Relaxed structures from a DFT study of these cases:
- C on O's site with added F near the interface of amorphous HfO2 on amorphous InGaZnO4
- C on O's site near the interface of amorphous HfO2 on amorphous InGaZnO4

They can include metastable forms and reference structures, such as a clean host or a free molecule. Learned potentials proposed many of the starting structures, and made any amorphous part.

A periodic cell (CGa20Hf40In20O159Zn20, charge +2), relaxed in HSE06:
260
Lattice="11 0 0 0 11 0 0 0 26.3517" pbc="T T T"
O 7.911 1.107 0.073
O 6.084 8.461 0.089
In 1.749 9.357 0.244
O 4.393 5.754 0.439
O 5.231 0.12 0.484
Ga 0.863 4.381 0.717
O 3.467 8.325 0.66
In 9.585 2.178 0.914
O 10.398 5.637 0.874
Zn 5.276 2.047 1.005
O 0.248 8.002 1.123
Zn 7.032 7.539 1.542
O 7.675 9.817 1.525
O 7.234 5.476 1.618
In 4.893 9.601 1.821
In 1.914 1.077 1.921
In 9.737 9.604 1.863
O 0.79 10.324 1.862
O 0.781 2.876 1.979
O 1.87 5.415 1.961
Zn 7.307 0.62 2.099
O 3.683 2.185 2.188
Ga 9.023 5.539 2.238
In 3.643 6.67 2.171
O 8.834 7.492 2.271
O 6.615 2.441 2.429
Ga 0.681 6.806 2.469
O 9.298 0.889 2.64
O 9.253 3.691 2.642
Zn 6.197 4.275 2.733
O 5.395 7.768 2.716
Zn 2.979 3.833 2.822
O 3.264 10.48 2.805
O 2.023 7.855 3.126
O 4.56 4.946 3.418
O 5.897 10.855 3.439
O 10.5 5.951 3.623
Ga 1.711 9.653 3.562
Zn 4.292 0.979 3.691
Zn 8.175 2.477 3.847
In 0.144 3.876 3.787
O 10.334 9.324 3.914
O 1.296 0.627 4.085
O 7.722 5.959 4.37
O 2.055 4.026 4.524
In 9.146 7.635 4.465
In 10.254 0.397 4.561
In 5.848 7.148 4.63
Ga 6.865 10.346 4.884
O 3.762 6.897 4.952
O 7.298 8.609 4.978
O 8.22 0.627 5.203
O 10.283 2.602 5.154
O 6.898 3.187 5.179
O 3.846 1.691 5.418
O 2.148 9.463 5.426
In 3.699 4.868 5.451
Ga 7.337 4.843 5.77
In 2.103 0.64 6.072
Zn 5.536 2.111 6.091
O 5.737 5.653 6.221
Ga 3.083 8.055 6.156
O 6.091 0.04 6.446
O 10.004 7.528 6.374
O 0.053 10.772 6.449
Zn 0.462 8.824 6.617
O 4.773 8.547 6.821
Ga 10.725 2.995 6.899
Ga 7.878 0.915 7.051
O 0.198 4.726 7.218
O 8.452 4.936 7.222
O 1.84 7.417 7.332
O 3.38 4.465 7.431
Ga 9.92 6.057 7.403
O 1.088 1.909 7.633
Zn 5.702 7.018 7.618
Ga 4.934 10.181 7.593
O 9.261 2.131 7.716
O 3.219 10.824 7.732
O 6.59 2.121 7.821
Zn 1.822 5.569 7.961
O 8.604 10.502 7.96
In 10.504 0.366 8.391
O 7.271 7.399 8.627
In 7.811 3.567 8.705
O 0.749 9.572 8.808
Ga 4.298 4.544 9.06
O 4.578 6.468 9.131
Zn 2.136 2.226 9.205
O 10.401 6.505 9.181
Zn 5.46 1.57 9.319
In 7.774 9.237 9.332
Ga 2.483 10.073 9.268
O 5.635 10.583 9.306
O 6.172 4.534 9.515
O 3.977 2.745 9.579
Ga 0.09 8.157 9.813
O 2.484 5.379 9.916
O 3.695 8.858 9.922
O 9.24 3.776 10.117
O 2.522 0.509 10.396
O 10.515 0.873 10.391
In 6.365 6.495 10.37
Ga 3.27 7.064 10.394
O 9.529 8.772 10.511
Ga 9.697 5.491 10.571
O 1.477 2.946 10.915
O 1.526 7.774 10.868
Ga 5.078 9.614 10.899
O 6.462 1.98 11.002
O 6.606 8.562 11.065
In 8.54 0.187 11.335
O 8.208 6.163 11.397
In 10.484 2.762 11.469
Zn 1.004 0.325 11.645
Ga 1.82 4.71 11.576
In 3.536 2.053 11.794
O 10.876 4.896 11.834
O 4.604 6.738 11.836
C 5.758 1.722 12.006
O 3.45 4.052 12.222
In 8.735 8.104 12.36
O 4.651 9.852 12.645
Ga 1.281 7.94 12.746
O 0.943 9.785 12.752
O 1.873 6.093 12.899
O 10.569 1.381 13.005
Ga 4.39 5.327 13.038
O 6.38 1.347 13.059
O 8.694 10.019 13.078
Zn 7.667 5.309 13.157
O 2.357 1.141 13.252
O 10.527 7.378 13.258
Zn 5.662 8.355 13.415
O 6.004 4.495 13.465
O 7.332 7.326 13.68
Zn 2.973 10.258 13.742
Zn 10.385 10.384 13.761
O 0.959 3.735 13.949
O 9.214 4.644 14.047
Hf 0.125 5.546 14.045
O 2.52 8.318 14.138
Hf 0.93 1.924 14.533
O 4.14 5.53 14.904
Hf 6.49 1.208 15.067
O 5.043 8.23 15.28
Zn 8.206 7.085 15.382
O 4.784 2.339 15.493
Hf 3.255 7.237 15.547
O 0.067 10.972 15.496
O 8.02 0.16 15.645
O 7.332 2.954 15.595
Hf 5.641 4.24 15.553
O 1.471 6.112 15.642
O 10.115 2.433 15.664
O 2.71 10.702 15.676
O 9.89 6.082 15.924
O 5.339 10.836 15.98
Hf 8.974 4.143 16.08
O 7.114 5.574 16.065
O 2.085 2.264 16.236
Hf 9.516 0.821 16.651
O 7.792 8.429 16.692
Hf 3.839 1.051 16.818
Hf 5.934 9.077 16.865
Hf 1.28 9.902 16.88
O 2.578 8.232 17.203
O 10.821 8.294 17.158
Hf 0.391 6.359 17.32
O 10.845 4.234 17.391
O 5.296 4.357 17.528
Hf 1.684 3.369 17.836
O 5.198 7.407 17.839
O 8.305 4.521 17.985
O 10.585 10.639 18
O 5.588 1.409 18.109
Hf 6.703 5.925 18.224
O 2.483 10.862 18.166
O 9.242 1.989 18.288
Hf 9.127 8.79 18.267
O 3.328 2.392 18.516
O 2.003 5.328 18.454
O 8.09 10.52 18.527
O 5.191 9.848 18.66
O 0.809 2.198 19.102
O 8.078 7.224 19.083
Hf 3.634 8.523 19.122
Hf 5.174 3.19 19.23
Hf 9.821 3.82 19.242
O 10.534 6.119 19.234
Hf 9.688 0.574 19.727
O 1.66 7.926 19.704
Hf 6.276 0.31 19.809
O 5.852 5.218 19.84
Hf 2.516 0.911 19.958
O 9.957 8.833 20.09
O 6.826 2.46 20.181
Hf 1.362 5.932 20.354
O 4.529 1.288 20.511
O 8.611 4.819 20.49
O 3.02 9.964 20.577
O 0.527 0.16 20.669
O 4.293 7.545 20.66
O 9.62 2.344 20.795
O 0.39 4.216 20.755
O 8.125 0.183 20.936
O 4.135 3.827 20.868
Hf 9.238 6.719 20.895
Hf 0.739 9.146 21.15
O 5.986 9.969 21.495
O 2.242 2.106 21.582
Hf 7.581 3.554 21.721
Hf 4.692 5.688 21.663
O 0.161 7.056 21.731
O 7.888 7.853 21.834
Hf 0.34 2.466 21.925
O 2.539 5.955 21.968
O 6.55 5.205 22.342
Hf 4.201 9.259 22.324
Hf 4.157 2.383 22.419
Hf 7.913 9.794 22.413
O 2.112 8.698 22.612
O 10.094 9.574 22.608
O 8.994 5.697 22.828
O 3.997 0.245 22.89
O 6.209 2.463 22.894
O 5.105 7.434 23.099
O 8.775 2.952 23.249
O 4.176 4.332 23.267
O 0.532 0.947 23.461
Hf 1.565 6.96 23.467
O 0.458 3.545 23.565
Hf 7.28 6.753 23.558
O 8.529 0.162 24.021
O 7.301 8.797 24.12
O 3.306 2.158 24.371
Hf 9.696 4.507 24.37
Hf 10.413 10.483 24.405
O 3.999 9.298 24.512
O 6.138 0.362 24.584
Hf 7.369 2.024 24.575
O 0.12 6.087 24.615
O 2.98 6.376 24.707
Hf 4.146 0.272 24.914
O 5.923 5.913 24.895
O 0.635 8.692 24.899
Hf 1.217 2.106 25.021
Hf 4.005 4.389 25.233
O 8.54 6.368 25.23
Hf 4.612 7.46 25.326
O 8.249 3.643 25.579
O 5.585 3.136 25.777
Hf 7.297 10.077 25.797
O 10.737 3.361 25.928
Hf 10.179 7.336 25.878
O 9.327 9.303 25.91
O 10.838 0.831 25.953
O 2.254 3.739 26.022
O 2.4 0.413 26.125
Zn 6.874 4.848 26.195

A periodic cell (CGa20Hf40In20O159Zn20, charge +2), relaxed in HSE06:
260
Lattice="11 0 0 0 11 0 0 0 26.3517" pbc="T T T"
O 7.908 1.103 0.074
O 6.083 8.466 0.092
In 1.752 9.359 0.245
O 4.395 5.757 0.446
O 5.233 0.119 0.48
Ga 0.869 4.392 0.717
O 3.465 8.323 0.665
In 9.572 2.199 0.903
O 10.402 5.647 0.875
Zn 5.277 2.047 0.996
O 0.253 8.008 1.122
Zn 7.036 7.551 1.545
O 7.681 9.819 1.529
O 7.242 5.493 1.597
In 4.885 9.603 1.818
In 1.911 1.082 1.915
In 9.741 9.609 1.857
O 0.786 10.336 1.857
O 0.793 2.888 1.981
O 1.871 5.426 1.963
Zn 7.304 0.625 2.089
O 3.686 2.18 2.176
Ga 9.023 5.55 2.239
In 3.644 6.669 2.185
O 8.841 7.501 2.267
O 6.62 2.451 2.412
Ga 0.682 6.816 2.471
O 9.286 0.919 2.649
O 9.26 3.705 2.629
Zn 6.189 4.285 2.675
O 5.396 7.774 2.717
Zn 2.976 3.83 2.804
O 3.259 10.483 2.802
O 2.02 7.867 3.133
O 4.565 4.923 3.397
O 5.897 10.859 3.425
O 10.503 5.959 3.626
Ga 1.701 9.664 3.565
Zn 4.289 0.981 3.686
Zn 8.191 2.475 3.822
In 0.148 3.883 3.787
O 10.347 9.329 3.904
O 1.302 0.623 4.092
O 7.719 5.952 4.325
O 2.062 4.012 4.514
In 9.153 7.638 4.458
In 10.259 0.403 4.561
In 5.847 7.136 4.625
O 3.756 6.85 4.912
Ga 6.875 10.333 4.856
O 7.301 8.594 4.976
O 10.283 2.599 5.137
O 8.24 0.571 5.222
O 6.936 3.13 5.194
O 3.845 1.704 5.409
In 3.713 4.82 5.443
O 2.16 9.463 5.431
Ga 7.348 4.816 5.708
In 2.11 0.644 6.082
Zn 5.538 2.09 6.093
Ga 3.076 8.016 6.105
O 5.739 5.603 6.181
O 6.085 0.026 6.41
O 9.995 7.545 6.371
O 0.04 10.761 6.451
Zn 0.481 8.816 6.619
O 4.786 8.484 6.762
Ga 10.713 2.994 6.89
Ga 7.862 0.903 7.048
O 8.464 4.933 7.147
O 0.211 4.728 7.159
O 1.854 7.383 7.297
O 3.403 4.427 7.436
Ga 9.932 6.048 7.375
Ga 4.95 10.115 7.537
O 1.099 1.919 7.613
Zn 5.679 6.945 7.596
O 9.243 2.113 7.667
O 3.266 10.827 7.733
O 6.569 2.093 7.847
Zn 1.832 5.538 7.936
O 8.55 10.557 8.085
In 10.5 0.359 8.383
In 7.808 3.59 8.642
O 7.275 7.261 8.595
O 0.797 9.569 8.765
Ga 4.293 4.485 9.084
O 4.596 6.412 9.125
O 10.431 6.562 9.128
Zn 2.097 2.21 9.227
In 7.812 9.102 9.236
O 5.72 10.447 9.209
Zn 5.417 1.462 9.293
Ga 2.517 10.071 9.264
O 3.974 2.684 9.605
O 6.166 4.439 9.591
O 9.397 3.921 9.823
Ga 0.109 8.188 9.776
O 2.479 5.357 9.898
O 3.726 8.834 9.892
O 10.486 0.866 10.328
O 2.51 0.493 10.413
In 6.368 6.441 10.378
Ga 3.275 7.044 10.361
O 9.528 8.801 10.436
Ga 9.716 5.559 10.521
O 1.538 7.773 10.833
O 1.429 2.937 10.935
Ga 5.135 9.571 10.855
O 6.712 8.594 10.993
O 6.272 1.18 11.083
In 10.369 2.788 11.366
O 8.222 6.188 11.382
Zn 0.894 0.281 11.543
Ga 1.784 4.707 11.561
In 3.462 2.068 11.814
O 10.848 4.928 11.817
O 4.628 6.736 11.794
In 8.541 0.988 12.14
C 5.59 1.419 12.118
O 3.447 4.078 12.18
In 8.714 8.22 12.288
O 4.682 9.809 12.597
Ga 1.315 7.94 12.713
O 1.052 9.79 12.72
O 1.865 6.101 12.872
O 10.785 1.278 13.011
Ga 4.384 5.343 13.02
O 8.742 10.142 13.014
Zn 7.676 5.359 13.14
O 6.219 1.236 13.218
O 10.522 7.459 13.23
O 2.502 1.193 13.408
O 6.009 4.545 13.464
Zn 5.676 8.403 13.476
O 7.366 7.413 13.658
Zn 2.97 10.271 13.73
Zn 10.494 10.314 13.754
O 0.954 3.782 13.978
Hf 0.105 5.585 14.019
O 9.2 4.693 14.056
O 2.579 8.31 14.099
Hf 0.976 1.955 14.528
O 4.119 5.549 14.885
Hf 6.428 1.247 15.231
O 5.059 8.231 15.319
Zn 8.209 7.113 15.374
Hf 3.252 7.255 15.546
O 0.062 10.935 15.52
O 4.739 2.391 15.581
O 10.096 2.437 15.635
O 7.315 3.007 15.606
Hf 5.629 4.288 15.56
O 1.455 6.163 15.617
O 8.008 0.193 15.657
O 2.695 10.665 15.713
O 9.888 6.103 15.928
O 5.293 10.825 16.033
Hf 8.982 4.16 16.071
O 7.094 5.626 16.071
O 2.049 2.236 16.301
Hf 9.534 0.83 16.638
O 7.8 8.453 16.698
Hf 3.782 1.041 16.853
Hf 5.937 9.079 16.909
Hf 1.264 9.893 16.914
O 2.567 8.219 17.221
O 10.812 8.297 17.178
Hf 0.396 6.367 17.314
O 10.848 4.237 17.39
O 5.297 4.385 17.539
Hf 1.673 3.368 17.88
O 5.199 7.421 17.874
O 8.304 4.536 17.975
O 10.569 10.644 18.025
O 5.603 1.424 18.096
Hf 6.705 5.935 18.235
O 2.469 10.858 18.202
O 9.246 1.998 18.28
Hf 9.122 8.801 18.283
O 3.322 2.388 18.547
O 2.002 5.338 18.458
O 8.066 10.523 18.553
O 5.179 9.861 18.693
O 0.793 2.195 19.14
O 8.072 7.239 19.093
Hf 3.626 8.528 19.138
Hf 5.178 3.198 19.229
Hf 9.808 3.839 19.241
O 10.53 6.125 19.234
Hf 9.684 0.596 19.732
O 1.654 7.939 19.718
Hf 6.283 0.316 19.822
O 5.848 5.226 19.851
Hf 2.518 0.908 19.991
O 9.954 8.827 20.108
O 6.829 2.469 20.18
Hf 1.358 5.944 20.356
O 4.535 1.29 20.518
O 8.596 4.836 20.483
O 3.015 9.967 20.6
O 0.515 0.17 20.693
O 4.288 7.553 20.676
O 9.603 2.37 20.8
O 0.387 4.226 20.751
O 4.14 3.828 20.873
Hf 9.239 6.729 20.899
O 8.131 0.198 20.954
Hf 0.729 9.153 21.171
O 5.991 9.975 21.508
O 2.244 2.116 21.599
Hf 7.589 3.559 21.724
Hf 4.694 5.689 21.667
O 0.16 7.058 21.741
O 7.887 7.857 21.841
Hf 0.338 2.474 21.92
O 2.538 5.953 21.97
O 6.551 5.206 22.348
Hf 4.203 9.258 22.333
Hf 4.165 2.389 22.425
Hf 7.914 9.8 22.421
O 2.112 8.698 22.623
O 10.095 9.574 22.621
O 8.995 5.694 22.827
O 3.994 0.248 22.893
O 6.214 2.466 22.893
O 5.11 7.436 23.106
O 8.773 2.958 23.26
O 4.179 4.336 23.271
O 0.528 0.956 23.465
Hf 1.569 6.957 23.47
O 0.459 3.552 23.56
Hf 7.28 6.755 23.558
O 8.53 0.165 24.027
O 7.305 8.798 24.126
O 3.312 2.164 24.376
Hf 9.701 4.51 24.372
Hf 10.415 10.491 24.413
O 3.999 9.299 24.518
O 6.139 0.363 24.581
Hf 7.366 2.026 24.579
O 0.121 6.091 24.618
O 2.984 6.375 24.711
Hf 4.146 0.274 24.915
O 5.922 5.913 24.897
O 0.634 8.698 24.904
Hf 1.22 2.114 25.02
Hf 4.014 4.392 25.238
O 8.542 6.363 25.23
Hf 4.613 7.461 25.334
O 8.27 3.63 25.602
O 5.598 3.135 25.768
Hf 7.296 10.079 25.798
O 10.751 3.373 25.926
Hf 10.18 7.34 25.881
O 9.327 9.307 25.914
O 10.835 0.846 25.957
O 2.263 3.745 26.026
O 2.397 0.415 26.12
Zn 6.9 4.859 26.178

A periodic cell (CGa20Hf40In20O159Zn20, charge +1, net moment 1 μB), relaxed in HSE06:
260
Lattice="11 0 0 0 11 0 0 0 26.3517" pbc="T T T"
O 7.914 1.114 0.078
O 6.046 8.454 0.102
In 1.702 9.357 0.241
O 4.352 5.754 0.425
O 5.202 0.121 0.51
Ga 0.832 4.332 0.716
O 3.419 8.324 0.659
In 9.624 2.079 0.939
O 10.383 5.616 0.881
Zn 5.204 2.045 1.009
O 0.182 7.98 1.139
Zn 6.96 7.487 1.54
O 7.673 9.805 1.518
O 7.194 5.435 1.595
In 4.849 9.583 1.822
In 1.901 1.041 1.931
In 9.698 9.505 1.88
O 0.744 10.3 1.887
O 0.714 2.814 1.983
O 1.824 5.357 1.99
Zn 7.252 0.607 2.079
In 3.594 6.648 2.138
O 3.634 2.178 2.245
Ga 8.989 5.505 2.21
O 8.742 7.432 2.333
O 6.529 2.422 2.47
Ga 0.634 6.768 2.477
O 9.212 3.679 2.648
O 9.212 0.917 2.722
Zn 6.121 4.269 2.698
O 5.33 7.739 2.749
O 3.227 10.46 2.849
Zn 2.958 3.832 2.895
O 1.986 7.817 3.125
O 4.53 4.943 3.477
O 5.87 10.825 3.453
O 10.454 5.922 3.641
Ga 1.673 9.615 3.581
Zn 4.28 0.966 3.73
Zn 8.107 2.47 3.83
In 0.087 3.839 3.793
O 10.239 9.27 3.941
O 1.22 0.566 4.125
O 7.626 5.891 4.485
In 9.055 7.571 4.514
In 10.179 0.34 4.602
O 1.992 3.992 4.584
In 5.75 7.046 4.666
Ga 6.802 10.293 4.919
O 3.673 6.807 5.044
O 7.192 8.541 5.03
O 10.24 2.59 5.194
O 8.181 0.521 5.299
O 6.907 3.073 5.285
O 3.771 1.674 5.457
O 2.057 9.394 5.455
In 3.612 4.789 5.581
Ga 7.254 4.751 5.871
In 2.022 0.578 6.091
Zn 5.451 2.075 6.185
Ga 3.001 8.005 6.206
O 5.625 5.522 6.313
O 9.898 7.476 6.444
O 5.986 0.029 6.451
O 10.941 10.708 6.519
Zn 0.367 8.764 6.721
Ga 10.677 2.986 6.93
O 4.7 8.464 6.878
Ga 7.78 0.928 7.091
O 0.079 4.708 7.389
O 8.332 4.911 7.372
O 1.778 7.378 7.411
Ga 9.799 6.055 7.545
O 1.024 1.863 7.613
O 3.263 4.381 7.601
Ga 4.833 10.14 7.588
Zn 5.55 6.904 7.714
O 3.094 10.716 7.745
O 9.206 2.141 7.769
O 6.532 2.144 7.901
Zn 1.731 5.548 8.086
O 8.425 10.56 8.141
In 10.393 0.328 8.457
O 7.165 7.24 8.702
In 7.859 3.502 8.852
O 0.587 9.493 8.859
Zn 2.134 2.14 9.121
O 5.606 10.443 9.235
Ga 4.159 4.433 9.283
O 4.575 6.27 9.287
O 10.26 6.567 9.309
In 7.61 9.121 9.3
Ga 2.349 9.933 9.274
Zn 5.801 1.424 9.623
O 4.064 2.564 9.602
O 3.622 8.763 9.897
Ga 10.931 8.218 10.042
O 6.21 4.319 10.061
O 2.381 5.338 10.078
O 2.254 0.389 10.353
O 10.047 0.902 10.387
Ga 3.139 7.044 10.541
O 8.954 3.874 10.579
In 6.336 6.524 10.559
O 9.309 8.872 10.564
Ga 9.583 5.626 10.764
O 1.438 2.722 10.879
Ga 4.927 9.648 10.96
O 1.41 7.83 11.062
O 6.503 8.666 11.064
In 8.112 0.797 11.151
Zn 0.618 0.581 11.514
In 3.352 1.908 11.591
Ga 1.677 4.378 11.63
O 8.152 6.345 11.629
Zn 6.898 3.627 11.789
C 5.293 0.639 11.883
O 10.956 5.13 11.868
O 4.534 6.733 11.863
O 3.496 3.979 12.112
In 9.87 3.229 12.521
In 8.634 8.489 12.519
O 0.31 9.928 12.532
O 7.935 2.283 12.741
O 4.193 9.424 12.662
O 8.246 10.599 12.875
O 5.743 0.753 12.986
Ga 4.409 5.273 12.952
Ga 1.056 8.313 12.953
O 10.831 1.567 13.155
O 6.159 4.654 13.238
O 2.692 1.047 13.334
O 10.396 7.455 13.325
O 2.015 6.69 13.447
Zn 5.514 8.306 13.461
O 1.173 3.904 13.569
Zn 7.782 5.901 13.816
O 7.249 7.738 13.799
Zn 10.165 10.768 13.802
O 9.383 4.634 13.996
Hf 0.23 5.718 14.14
Zn 3.252 10.306 14.125
Hf 1.433 2.098 14.493
Hf 7.366 0.986 14.567
O 1.852 8.87 14.715
O 4.22 5.538 14.77
O 5.65 2.331 15.162
Hf 2.978 7.173 15.283
O 4.71 8.26 15.269
O 8.915 10.907 15.319
Hf 5.674 4.293 15.447
O 0.654 0.339 15.492
O 8.415 2.391 15.624
O 7.353 5.261 15.714
O 6.102 10.873 15.736
O 1.632 5.694 15.82
O 2.859 2.629 15.866
O 0.064 2.81 15.908
O 10.193 6.022 15.907
O 3.349 10.758 16.026
Hf 9.19 4.27 16.207
Hf 9.961 1.157 16.505
Hf 4.521 1.282 16.549
Hf 1.301 9.774 16.707
Hf 5.837 9.064 16.765
O 7.508 8.072 16.927
O 2.397 7.894 17.13
O 10.804 8.279 17.118
O 5.399 4.356 17.378
Hf 0.587 6.432 17.441
Hf 1.763 3.373 17.495
O 10.886 4.356 17.644
O 10.482 10.629 17.766
O 5.087 7.44 17.885
O 8.311 4.623 17.968
O 5.857 1.509 18.057
Hf 9.041 8.775 18.123
O 9.339 1.996 18.241
Hf 6.746 6.129 18.157
O 3.48 2.311 18.267
O 2.252 10.305 18.34
O 2.101 5.173 18.547
O 5.102 9.959 18.497
O 7.964 10.426 18.536
O 1.04 2.027 18.696
Hf 3.543 8.536 19.01
Hf 5.225 3.246 19.169
O 8.137 7.21 19.195
Hf 9.833 3.77 19.29
O 10.593 6.162 19.312
Hf 9.691 0.423 19.605
Hf 6.323 0.283 19.739
Hf 2.565 0.873 19.692
O 5.848 5.332 19.72
O 1.672 7.799 19.684
O 9.993 9.032 19.942
O 6.843 2.541 20.189
O 4.565 1.304 20.379
Hf 1.376 5.79 20.367
O 8.648 4.78 20.529
O 0.537 0.194 20.607
O 4.267 7.63 20.648
O 3.005 9.953 20.605
O 9.736 2.192 20.698
O 0.412 4.064 20.736
O 4.175 3.858 20.8
O 8.124 0.185 20.897
Hf 9.256 6.683 20.901
Hf 0.799 9.15 21.024
O 2.279 2.021 21.4
O 5.997 9.949 21.433
Hf 4.669 5.756 21.589
Hf 7.522 3.599 21.747
O 0.155 7.051 21.735
Hf 0.381 2.248 21.861
O 7.93 7.845 21.859
O 2.546 5.96 21.975
Hf 4.19 9.259 22.244
Hf 4.132 2.362 22.327
O 6.501 5.253 22.293
Hf 7.911 9.794 22.366
O 2.08 8.715 22.593
O 10.078 9.571 22.566
O 4.056 0.26 22.852
O 6.18 2.464 22.91
O 8.934 5.635 22.85
O 5.078 7.432 23.081
O 8.781 2.869 23.165
O 4.142 4.307 23.216
Hf 1.532 6.989 23.43
O 0.603 0.831 23.456
O 0.43 3.401 23.526
Hf 7.247 6.764 23.56
O 8.523 0.142 24.011
O 7.25 8.811 24.099
O 3.256 2.135 24.311
Hf 9.713 4.415 24.286
Hf 10.411 10.418 24.362
Hf 7.392 1.977 24.523
O 3.966 9.306 24.498
O 6.131 0.35 24.61
O 0.093 6.035 24.572
O 2.944 6.378 24.695
Hf 4.138 0.269 24.876
O 5.874 5.907 24.876
O 0.623 8.648 24.894
Hf 1.203 2.071 24.999
Hf 3.962 4.385 25.176
O 8.485 6.433 25.244
Hf 4.567 7.465 25.294
O 8.187 3.665 25.439
O 5.506 3.152 25.809
Hf 10.163 7.283 25.845
Hf 7.294 10.047 25.787
O 10.83 0.781 25.932
O 10.693 3.324 25.929
O 9.312 9.264 25.887
O 2.22 3.712 26.008
O 2.4 0.399 26.145
Zn 6.822 4.813 26.159
